FeSr2BaO5, (010) surface slab, thickness t ≈ 12 Å (ordered-cell indices), Se substitution at the outermost O sites | vdW-DF-cx (remark: doubtful) | average DOS within approximately ±0.2 eV of the Fermi level 0.344 states/eV per atom | spin polarization P close to the Fermi level -56.04 %
GaAgPtMg (space group F-43m), (110) facet, 6.7 Å thick film | HISS (remark: doubtful) | average DOS within approximately ±0.2 eV of the Fermi level 0.284 states/eV per atom
Au2Ba8P (space group C2/m), (010) facet, 9.9 Å thick film | r2SCAN+D3(BJ)-ATM | average DOS within approximately ±0.2 eV of the Fermi level 1.067 states/eV per atom
Cu3Si, (0001) surface slab, thickness ≈ 8 Å, Au substituted for the outermost Cu | BLYP | average DOS within approximately ±0.2 eV of the Fermi level 0.342 states/eV per atom
Al2FeMn (space group I-4m2), (100) facet, 5.4 Å thick film | TASK | average DOS within approximately ±0.2 eV of the Fermi level 0.482 states/eV per atom | spin polarization P close to the Fermi level -42.77 % | maximum atom-resolved spin moment 3.931 μB
Sc4Au3Ge (space group R-3m), (10-10) surface, 5.5 Å film | GGA-PBEsol | average DOS within approximately ±0.2 eV of the Fermi level 0.749 states/eV per atom
Zr2Ta2Rh (space group I4/mmm), (110) surface, 9.4 Å film | GGA-PBEsol | average DOS within approximately ±0.2 eV of the Fermi level 0.929 states/eV per atom
AgCu (space group Cmmm), (001) surface, 12.4 Å film | GGA-PBEsol | average DOS within approximately ±0.2 eV of the Fermi level 0.307 states/eV per atom
Co2Zr3Mg (space group P4/mmm) | GGA-PBEsol | average DOS within approximately ±0.2 eV of the Fermi level 1.005 states/eV per atom | spin polarization P close to the Fermi level 0.99 % | maximum atom-resolved spin moment 0.737 μB
Rh4MnHf5 (space group P4/mmm), (101) facet, 9.4 Å thick film | GGA-PBEsol (remark: doubtful) | average DOS within approximately ±0.2 eV of the Fermi level 0.956 states/eV per atom
Al2GaRu3 (space group Cmmm) | HSE | average DOS within approximately ±0.2 eV of the Fermi level 0.663 states/eV per atom
TaNbW2 (space group P4/mmm) | vdW-DF3-opt1 | average DOS within approximately ±0.2 eV of the Fermi level 0.691 states/eV per atom | mean magnitude of the group velocity on the Fermi surface 6.603 10⁵ m/s
Cu2Co3 (space group R-3m) | r2SCAN+rVV10 | average DOS within approximately ±0.2 eV of the Fermi level 0.558 states/eV per atom | spin polarization P close to the Fermi level -51.61 % | maximum atom-resolved spin moment 1.906 μB
InAu4Ca5 (space group P4/mmm), (110) facet, 10.1 Å thick film | HSE12s | average DOS within approximately ±0.2 eV of the Fermi level 0.521 states/eV per atom
PdCo2La6 (space group P-31m) | GGA-PBEsol | average DOS within approximately ±0.2 eV of the Fermi level 1.099 states/eV per atom | Hill-averaged shear modulus GH 9.93 GPa | isotropic Young's modulus in the Voigt–Reuss–Hill (VRH) scheme 25.82 GPa | C11 41.58 GPa | C12 14.88 GPa | C13 12.01 GPa
AlAuCa (space group P-62m) | r²SCAN | average DOS within approximately ±0.2 eV of the Fermi level 0.516 states/eV per atom
Pt2CoFe (space group I4/mmm) | BEEF-vdW | average DOS within approximately ±0.2 eV of the Fermi level 0.606 states/eV per atom | mean magnitude of the group velocity on the Fermi surface 4.294 10⁵ m/s | spin polarization P close to the Fermi level -39.29 % | maximum atom-resolved spin moment 2.987 μB
Mn3Ta2Hf, (110) surface slab, thickness ≈ 9 Å, Co substituted for the outermost Mn | GGA-PBEsol | average DOS within approximately ±0.2 eV of the Fermi level 0.597 states/eV per atom
W2Ca2N5 (space group C2/m), (001) facet, 11.4 Å thick film | HSE | average DOS within approximately ±0.2 eV of the Fermi level 0.173 states/eV per atom
WTiO3 (space group C2/m), (100) facet, 15.6 Å thick film | r²SCAN | average DOS within approximately ±0.2 eV of the Fermi level 0.485 states/eV per atom
Ca2PtAu (space group Amm2) | r²SCAN | average DOS within approximately ±0.2 eV of the Fermi level 0.332 states/eV per atom | mean magnitude of the group velocity on the Fermi surface 7.095 10⁵ m/s
YB2C2 (space group I4/mcm), (101) facet, 6.4 Å thick film | TASK | average DOS within approximately ±0.2 eV of the Fermi level 0.283 states/eV per atom
Zn2PdNb (space group P4/mmm), (110) facet, 4.1 Å thick film | HSE (remark: doubtful) | average DOS within approximately ±0.2 eV of the Fermi level 0.430 states/eV per atom
NbNi2, (001) film, about 11 Å thick (on the ordered crystal's own axes), with W for the outermost Nb | GGA-PBEsol | average DOS within approximately ±0.2 eV of the Fermi level 0.826 states/eV per atom